Simulation summary

Compound, Case, Functional, Remark, Energy referenced to the AbbA BaaB stacking configuration [meV per unit cell]
a bilayer of GaSe-type Ga2SeTe (Se-Ga-Ga-Te from the bottom) on GaSe-type Ga2SeTe (Te-Ga-Ga-Se from the bottom) in AbbA CbbC stacking, "sites lettered from the bottom, anions in capitals", HSE06-D3(BJ) on r2SCAN+rVV10 geometries, "not checked against measurements; sensitive to the layer spacing, which this method didn't relax", -15.88